DFT results

| Compound | Space group | Theory | Remark | Formation energy from the elements [eV atom⁻¹] |
|---|---|---|---|---|
| Cd2Zn6S5Se3 | P3m1 | PBE | doubtful: it includes the strain energy of another functional's geometry | -0.7 |
| Ag3Pd3Sn2 | Pmm2 | PBE | - | -0.2 |